Computed values

NbVPd₄ in C2/m by r²SCAN => Nb–Pd nearest-neighbor distance 2.73 angstrom, V–Pd nearest-neighbor distance 2.73 angstrom
La₆Pt₂N in P2₁/c by r²SCAN => La 5d PDOS per atom integrated over occupied states 2.0, occupied La 5d band center relative to the Fermi level -1.77 eV, La 4f PDOS per atom integrated over occupied states 0.2, occupied La 4f band center relative to the Fermi level -2.04 eV, Pt 5d PDOS per atom integrated over occupied states 8.8, occupied Pt 5d band center relative to the Fermi level -3.56 eV
SrCrO₃ in P2₁/m by r2SCAN+U => energy offset ΔE to the next same-spin valence band 0.00 eV
CuAg₅ in Cm by r²SCAN => average volume per atom 16.4 Å^3/atom
Tl₃ReClF₆ in P4/mbm by r²SCAN => me* in the ab plane 0.66 m_e, me* along c 0.49 m_e
Ca₂Pd₃Au₃ in Pmmm by r²SCAN => optical reflectivity R at 450 nm 49 %, optical reflectivity R at 550 nm 49 %, optical reflectivity R at 633 nm 57 %, optical reflectivity R at 650 nm 59 %
Sn₄Te₃S in R3̄m by r2SCAN+rVV10 => Im ε_inter at ħω = 0.5 eV 12, Im ε_inter at ħω = 0.75 eV 23, Im ε_inter at ħω = 1 eV 35, Im ε_inter at ħω = 1.25 eV 47, Im ε_inter at ħω = 1.5 eV 61, Im ε_inter at ħω = 2 eV 49
ZrCo6Si4 in P-6m2 by r²SCAN => ρ × λ (worst axis) 36.2 ×10⁻¹⁶ Ω m²